First-principles data

Pt$_4$AsTe$_2$ (R3m), (0001) face | r²SCAN+D4 | WF 4.52 eV
ReMo$_4$Si$_3$ (I4/mcm), (110) face | DFT (r2SCAN) | WF 4.77 eV